Calculated properties

ωB97M-V//ωB97X-D3(BJ) predicts that the gas-phase dissociation Zr(OiPr)⁺ → Zr + OiPr⁺ (rearranged) (remark: not checked against measurements; an atom's spin-orbit lowering may be too small) has a reaction energy for dissociation at 0 K of 4.50 eV.
r2SCAN predicts that an O atom (bonded to 1 Ga and 2 Zn; 3.55 Å from the defect) at interstitial H (charge +1; as a hydroxyl; nearest metals Zn at 2.4 Å, In at 2.6 Å, In at 2.6 Å, Ga at 2.9 Å and Ga at 3.0 Å) in amorphous In-Ga-Zn-O (In:Ga:Zn = 1:2:1) (remark: not checked against measurements; a learned potential made the glass; without the cell's charged background, about 0.2 eV higher per unit of positive charge; with the core hole its sign may differ) has an O 1s binding energy shift without final-state effects, relative to the O average in the defect-free film of -0.06 eV and an O 1s BE shift (initial state only, same atom, defective minus pristine) of 0.19 eV.
HSE06 predicts that a pair of hydrogen atoms in a single oxygen vacancy in a-InGaZnO4 at a low density of 4.75 g/cm³ (site-averaged) (remark: a learned potential made the glass; not checked against measurements; a larger cell would probably lower r2SCAN's barrier at some sites) has a H2 formation barrier from two metal-bound H (lowest single hop, charge state 0) of 1.32 eV and a lowest single-step barrier from two metal-bound H atoms to one metal-bound H and a hydroxyl in charge state 0 of 1.38 eV.
r2SCAN gives (O2)_i in amorphous In–Ga–Zn–O (In:Ga:Zn = 3:1:2) (charge -1, as a superoxide ion, with O bonded to Zn at 2.15 Å, Zn at 2.22 Å, Zn at 2.37 Å, and O bonded to In at 2.26 Å) (remark: a learned potential made the glass) a length of the O-O bond of 1.339 Å, a highest harmonic LVM wavenumber of the defect in a rigid host of 1094 1/cm and a mean atoms-in-molecules (AIM) charge of that oxygen of -0.43 e.
B2GP-PLYP-D3(BJ)//ωB97X-D3(BJ) predicts that the polar dissociation of an isolated Ru(OAc)3 molecule to Ru(OAc)2⁺ and OAc⁻ by electron impact (remark: not checked against measurements) has a minimum energy thermochemically required for the reaction at 0 K of 7.97 eV.
r2SCAN+rVV10 gives a slab model of the monoclinic HfO2 (-101) surface (P21/c, free-standing, 8 cation layers) (-1.5% in-plane biaxial strain, unpassivated) (remark: not checked against measurements; the k-mesh can miss a band edge) an average bulk-based EA of the two surfaces of 2.46 eV.
PBE0-D3(BJ)//ωB97X-D3(BJ) gives the gas-phase dissociative ionization e⁻ + GeHMeCl2 → GeMeCl2⁺ + H + 2 e⁻ (remark: not checked against measurements) a minimum energy thermochemically required for the reaction at 0 K of 10.94 eV.
PBEsol on r2SCAN+rVV10 geometries predicts that substitutional La on the Ba site at the 180° domain wall lying in the (100) plane of tetragonal BaTiO3 (a and b fixed to the SrTiO3 lattice, q = +1, defect site (0, 0, 0) in the paraelectric reference cell, 65 Å² of wall per defect, wall kept planar as it moves) (remark: not checked against measurements; the defect partly reverses its neighbours; uncorrected for its images' field, which can attract the wall) has a migration barrier for the domain-wall step through the defect, easier direction of 0.213 eV, a barrier to the wall stepping through the defect in the less favourable direction of 0.321 eV, an overall energy barrier for the domain wall to pass the defect, easier direction of 0.321 eV and an overall activation energy for the domain wall to cross the defect, harder direction of 0.321 eV.
HSE06 gives Pd on Ti's site in rutile TiO2 (P42/mnm) (remark: less sure for a partly filled d or f shell; a charge may not be stable; a lower state may be missing; the host's gap is unsure) an ε(4−/2−) − Ev of 3.17 eV and an Ec − ε(4−/2−) of 0.23 eV.
r2SCAN-D4//ωB97X-D3(BJ) gives the gas-phase dissociative ionization e⁻ + SiMe(OEt)2 → Si(OEt)2 + CH3⁺ + 2 e⁻ (remark: not checked against measurements) a minimum energy thermochemically required for the reaction at 0 K of 11.95 eV.
scalar-relativistic r2SCAN gives an isolated pair of neutral Si and I atoms (lowest electronic state found, positive if the I end is positive) an electric dipole moment at an internuclear distance of 1.2 Å of 3.00 D, an electric dipole moment at an internuclear distance of 1.3 Å of 2.84 D, an electric dipole moment at an internuclear distance of 1.4 Å of 2.76 D, an electric dipole moment at an internuclear distance of 1.5 Å of 2.72 D, an electric dipole moment at an internuclear distance of 1.6 Å of 2.65 D and an electric dipole moment at an internuclear distance of 1.8 Å of 2.30 D.
HSE06//r2SCAN+rVV10 predicts that hydroxylated α-Al2O3(0001) (15.3 nm⁻² bridging OH) with 2.9 nm⁻² adsorbed HF (1.37 nm² slab cell) (remark: a rebuilt layer, which a real surface needn't reach) has a vacuum level shift relative to the unmodified surface, referenced to the electrostatic potential deep in the slab of 0.94 eV.
r2SCAN predicts that wurtzite AlN with 8.33% In and 8.33% Lu on the cation sublattice (fully relaxed, single Al40In4Lu4N48 SQS, single domain) (remark: the same calculation in r2SCAN+rVV10 missed its lab check) has a piezo coefficient d33 of 6.4 pm/V, a piezo coefficient d31 of -2.7 pm/V, a piezo coefficient d15 of -3.1 pm/V and an effective piezoelectric coefficient d33,f of a clamped film along c of 4.61 pm/V.
transition-state theory on r2SCAN+rVV10 (no better than guessing on published processes) gives the initial uptake of GeCl4 with no inhibitor on Si(100)-(2×1) with Cl-Si-Si-Cl dimers versus OH-terminated amorphous SiO2 (4.1 groups/nm²) (10 Pa precursor partial pressure) (remark: this method missed its lab check on sticking probabilities; first steps on ideal surfaces, not a film's selectivity; one patch of a glass that a learned potential made; the limits are for a further step that takes 1 s or no time; the reference surface relaxed to a lower form; the slab has a lower form; this approach missed its lab check on selectivity; uptake on Cl-terminated Si may be too high; uptake on SiO2 may be too high) a lower limit of log₁₀[r_uptake(Cl-terminated Si)/r_uptake(SiO2)] at 400 °C of -19.5, a lower limit of log₁₀[r_uptake(Cl-terminated Si)/r_uptake(SiO2)] at 500 °C of -18.6, a lower limit of log₁₀[r_uptake(Cl-terminated Si)/r_uptake(SiO2)] at 600 °C of -17.8, an upper bound on log10 of the ratio of the uptake rate on Cl-terminated Si to that on SiO2 at 400 °C of -11.2, an upper bound on log10 of the ratio of the uptake rate on Cl-terminated Si to that on SiO2 at 500 °C of -9.6 and an upper bound on log10 of the ratio of the uptake rate on Cl-terminated Si to that on SiO2 at 600 °C of -8.4.
HSE06 gives a substitutional gold impurity at the indium site in indium phosphide (remark: this charge state isn't settled) a minimum Au–P interatomic distance in charge state +1 of 2.41 Å and a gold displacement from the lattice site in the +1 charge state of 0.09 Å.
PBE0-D3(BJ)//ωB97X-D3(BJ) gives the BCl2⁺ + NH2 + 2e⁻ channel in electron ionization of gas-phase BCl2(NH2) (remark: not checked against measurements) a minimum energy thermochemically required for the reaction at 0 K of 13.09 eV.